Simulation summary

cubic In2O3 (Ia-3) doped with 1.9×10²¹ cm⁻³ Ti (6.25% of the In sites) (periodic array of neutral dopants, site beside 6 O, at the undoped r2SCAN lattice, site symmetry 2, no spin-orbit coupling) was studied in LAK on r2SCAN geometries (remark: the same calculation in HSE06 missed its lab check; another form is close in energy, and other methods may prefer it), where its ΔE_BM (pristine host, rigid-band model, equal electron density) equals 1.680 eV, its optical mass for the same number of electrons added to the frozen bands of the undoped host equals 0.463 m₀ and its unscreened plasma energy E_p for an equal density of conduction electrons in the frozen band structure of the undoped crystal equals 2.39 eV.
Within TASK on r2SCAN geometries, Ge:P (Fd-3m, 3.12 at.% substitutional, N_P = 1.4×10²¹ cm⁻³) (periodic array of neutral dopants, at the undoped r2SCAN lattice, no spin-orbit coupling, conduction band edge taken at L) (remark: the same calculation in HSE06 missed its lab check) is found to have a ΔE_BM (pristine host, rigid-band model, equal electron density) of 0.694 eV, an optical mass for the same number of electrons added to the frozen bands of the undoped host of 0.194 m₀ and an unscreened plasma energy E_p for an equal density of conduction electrons in the frozen band structure of the undoped crystal of 3.11 eV.
GaAs (F-43m) with Ge on 6.25% of the Ga sites (1.4×10²¹ cm⁻³) (periodic array of neutral dopants, at the undoped r2SCAN lattice, no spin-orbit coupling) was studied in DFT-r2SCAN (remark: the same calculation in HSE06 missed its lab check), where its ΔE_BM (pristine host, rigid-band model, equal electron density) equals 0.962 eV, its optical mass for the same number of electrons added to the frozen bands of the undoped host equals 0.234 m₀ and its unscreened plasma energy E_p for an equal density of conduction electrons in the frozen band structure of the undoped crystal equals 2.84 eV.
Within HSE06 on r2SCAN geometries, InAs (F-43m) at a substitutional Ge doping level of 6.6×10²⁰ cm⁻³ (In-site dopant fraction x = 3.7%) (periodic array of neutral dopants, at the undoped r2SCAN+rVV10 lattice, no spin-orbit coupling) (remark: this method missed its lab check) is found to have a ΔE_BM (pristine host, rigid-band model, equal electron density) of 1.514 eV, an optical mass for the same number of electrons added to the frozen bands of the undoped host of 0.233 m₀ and an unscreened plasma energy E_p for an equal density of conduction electrons in the frozen band structure of the undoped crystal of 1.97 eV.